{"compound": "amorphous InGaZnO4 quenched at 270 K/ps", "system": "Ga atom (bonded to 4 O; 2.91 Å from the defect) at interstitial H (charge +1; as a hydroxyl; nearest metals Ga at 2.4 Å, Ga at 2.6 Å, In at 2.7 Å, In at 2.8 Å and Ga at 2.9 Å)", "method": "LAK on r2SCAN geometries", "remark": "such values missed their lab check; a learned potential made the glass", "⁷¹Ga NMR quadrupolar coupling parameter C_Q [MHz]": 29.6}
{"compound": "amorphous multicomponent oxide with In, Ga and Zn cations in a mole ratio of 2:3:1", "system": "Ga atom (bonded to 4 O; 2.35 Å from the defect) at interstitial H (charge +1; as a hydroxyl; nearest metals Ga at 2.4 Å, In at 2.6 Å, In at 2.9 Å, Zn at 3.0 Å and Ga at 3.1 Å)", "method": "HSE06 on r2SCAN geometries", "remark": "such values missed their lab check; a learned potential made the glass; includes a lasting rearrangement of the glass", "⁷¹Ga NMR quadrupolar coupling parameter C_Q [MHz]": 17.5}